Computed values

near-interface As vacancy in HfO2/GaAs(110), 0.9 Å from interface 1 toward the GaAs bulk, top (110) GaAs/HfO2 boundary, bonds to 3 Ga + 1 Hf by HISS (remark: one site in one model; includes a wider rearrangement of the stack; not converged with the cell's size; the same calculation in HSE06 missed its lab check) → U_eff = E(q+1) + E(q−1) − 2E(q) at q = +2 -1.28 eV, U_eff = E(q+1) + E(q−1) − 2E(q) at q = +1 1.80 eV, U_eff = E(q+1) + E(q−1) − 2E(q) at q = 0 -0.22 eV
interstitial H near the a-HfO2/a-SiO2 interface, on the a-HfO2 side, 4.0 Å from interface 1, bonds: 1 O at charge +2, 3 Hf at charge -1 by r2SCAN (remark: one site in one model; the H stays a proton, with its electrons on the stack's own atoms; not converged with the cell's size; the same calculation in HSE06 missed its lab check) → U_eff = E(q+1) + E(q−1) − 2E(q) at q = +1 5.30 eV
V_Ga near the interface of Al2O3 with the As-terminated (001) face of In0.5Ga0.5As, 2.4 Å deep in In0.5Ga0.5As at the lower interface 2, As-terminated In0.5Ga0.5As(001)/Al2O3, 4 As neighbours by TASK (remark: one site in one model; the defect moves or rebonds away from this site; not converged with the cell's size; the same calculation in HSE06 missed its lab check) → U_eff = E(q+1) + E(q−1) − 2E(q) at q = +2 -1.87 eV, U_eff = E(q+1) + E(q−1) − 2E(q) at q = +1 2.38 eV, U_eff = E(q+1) + E(q−1) − 2E(q) at q = 0 -0.51 eV, U_eff = E(q+1) + E(q−1) − 2E(q) at q = -1 0.71 eV, U_eff = E(q+1) + E(q−1) − 2E(q) at q = -2 -0.78 eV
Ti_Si defect near the polar-face SiO2/4H-SiC interface, SiO2 on carbon-face (000-1) 4H-SiC, site in the SiC 1.3 Å away from interface 2, with 4 nearest-neighbour C by r2SCAN (remark: one site in one model) → U_eff = E(q+1) + E(q−1) − 2E(q) at q = 0 2.84 eV
a Ga vacancy near the interface of HfO2 on GaN(0001), 3.5 Å into the GaN from interface 1, the Ga face, (0001), of GaN against HfO2, at a site bonded to 4 N by r2SCAN (remark: one site in one model; the same calculation in HSE06 missed its lab check) → U_eff = E(q+1) + E(q−1) − 2E(q) at q = -2 0.48 eV
interstitial oxygen in amorphous indium gallium oxide (In:Ga = 1:5), at a site where it rests at charge 0 as a peroxide ion, with O bonded to Ga at 1.86 Å, Ga at 2.35 Å, and O bonded to Ga at 2.04 Å, Ga at 2.19 Å, In at 2.32 Å by r2SCAN (remark: a learned potential made the glass; not checked against measurements, and a related check on crystals missed; a single hole may be bound too weakly; one site in one model; includes a lasting rearrangement of the glass) → correlation energy U -0.51 eV
Al substituting for Zr near the a-ZrO2/a-Al2O3 interface, site in the amorphous ZrO2 film, 1.3 Å off interface 1, CN = 7 (O) by TASK (remark: one site in one model; involves a charge at which the stack's own anions bond to each other; not converged with the cell's size; the same calculation in HSE06 missed its lab check) → U_eff = E(q+1) + E(q−1) − 2E(q) at q = +1 1.12 eV, U_eff = E(q+1) + E(q−1) − 2E(q) at q = 0 -1.46 eV
In-for-As substitution near the interface of HfO2 with In-terminated InAs(001), 5.0 Å into the InAs from interface 2, the lower cation-terminated (001) face of InAs against HfO2, at a site bonded to 4 In by r2SCAN (remark: one site in one model; includes a wider rearrangement of the stack; its depth differs with its charge; the same calculation in HSE06 missed its lab check) → U_eff = E(q+1) + E(q−1) − 2E(q) at q = +3 -0.30 eV
an As vacancy near the interface of Al2O3 on In-terminated InAs(001), 5.1 Å into the InAs from interface 1, the upper cation-terminated (001) face of InAs against Al2O3, at a site bonded to 4 In by HSE06 (remark: one site in one model; this method missed its lab check) → U_eff = E(q+1) + E(q−1) − 2E(q) at q = 0 -0.20 eV, U_eff = E(q+1) + E(q−1) − 2E(q) at q = -1 0.56 eV
N substituting for O near the a-Al2O3/a-InGaZn4O7 interface, a-Al2O3 side, 0.0 Å from interface 1, local coordination 2 Al + 2 Zn by HSE06 (remark: one site in one model; a lower electronic state wasn't relaxed; includes a wider rearrangement of the stack; not converged with the cell's size; this method missed its lab check) → U_eff = E(q+1) + E(q−1) − 2E(q) at q = +2 0.94 eV
interstitial oxygen in amorphous gallium zinc oxide (Ga:Zn = 1:1), site adopting a peroxide structure at charge 0, where one O sits 1.92 and 1.93 Å from two Ga and the other 2.04 and 2.13 Å from two Zn by HSE06 (relaxed in HSE06) (remark: a learned potential made the glass; not checked against measurements, and a related check on crystals missed; one site in one model; may include the glass's own relaxation; includes a lasting rearrangement of the glass; a lower form of another sort isn't counted) → correlation energy U -1.04 eV
V_P near the interface of HfO2 with the In-terminated (001) face of InP, 2.0 Å into the InP from interface 2, the lower cation-terminated (001) face of InP against HfO2, at a site bonded to 4 In by r2SCAN (remark: one site in one model; the same calculation in HSE06 missed its lab check) → U_eff = E(q+1) + E(q−1) − 2E(q) at q = +2 -0.32 eV